Computed values

* (11-20) B3P2As surface in P3m1, 9.8 Å thin film: SCAN+rVV10 valence band maximum below the vacuum level 5.66 eV
* BaIn3Bi2 in C2/m: DFT (r2SCAN) atomic volume 33.4 Å3/atom
* La2Ir4AlSn3 in P-4m2, V_Sn (q = 0) (5-fold site), 30-atom host supercell, chemical potentials taken from the elemental phases: hybrid DFT (HSE06) (remark: doubtful: it includes the strain energy of another functional's geometry) defect formation enthalpy ΔHf 3.58 eV
* thortveitite-type Sc2Si2O7, Ir_Si, 1 out of 8: DD-r2SCANH computed largest gap near EF 4.263 eV, computed E_LUMO − E_HOMO 4.263 eV, total spin magnetic moment of the cell 1 μ_B, maximum spin magnetic moment on a single atom 0.506 μ_B
* Ag2ZnSiO4 in Pc, Hg_Zn, 1 out of 4: hybrid DFT (HSE06) computed largest gap near EF 1.891 eV, computed E_LUMO − E_HOMO 1.891 eV
* BaPb2C2O6F2 in R-3m, Cu substituting for Pb, 1 in 8: rVV10 substitution energy 2.96 eV
* CdZn2O3 in I-4m2, Al substituting for Zn, 1 in 10: LDA+U computed largest gap near EF 0.327 eV, computed E_LUMO − E_HOMO 0.000 eV
* Bi2Se2Te in R3m, freestanding sheet, 2 ML: HISS (remark: doubtful) electron affinity χ 4.43 eV
* Sc3In3Ga2N8 in P2/m, neutral In vacancy (site 2 of 2), 32-atom cell: N12 (remark: doubtful: the moment doesn't fit the electron count, so bands are partly filled on this k-mesh) computed largest gap near EF 0.905 eV, computed E_LUMO − E_HOMO 0.000 eV
* (001) BaLa2SnO6 surface in P21/c, 8.7 Å thin film: SevenNet-0 (machine-learned potential) γ_surf 0.97 J/m^2
* Ta2W2MoSi10 in Fmm2: hybrid DFT (HSE06) density of states within about 0.4 eV of the Fermi energy 0.175 states/eV per atom
* C15 ZrMo2 in Fd-3m, Nb_Zr, 1 out of 8: rVV10 (remark: doubtful: it includes the strain energy of another functional's geometry) substitution energy 0.60 eV
* Mg2Cd3Se3Te2 in R3m, (11-20) surface, 8.8 Å film: TM electron affinity χ 3.84 eV
* Mn6FeCo5 in Immm: DFT (r2SCAN) (remark: doubtful: the cell isn't fully relaxed) formation energy from the elements -0.11 eV atom⁻¹
* (010) Co2Ni3As2 surface in Ibam, 11.0 Å thin film: DFT (r2SCAN) net magnetic moment μ 0.45 μ_B/atom
* reidite (ZrSiO4) in I41/a, Fe substituting for Si, 1 in 8: DFT (r2SCAN) a-axis lattice constant 4.767 Å, c lattice constant 10.52 Å, average bond length at the dopant site (4 nearest neighbors) 1.775 Å, atomic volume change ΔΩ/Ω0 1.036 %